| Crystal | System | Theory | Remark | Bulk-to-segregation-site energy difference for the solute, substitutional in bulk IrAl as reference (negative = exothermic segregation) [eV] |
|---|---|---|---|---|
| Mo substituting for Al at the Σ3 (112)[1-10] symmetric tilt grain boundary in IrAl with the CsCl structure | Al-site substitution at the site of greatest compression, GB area per solute 0.88 nm² | r²SCAN | not checked against measurements | -0.25 |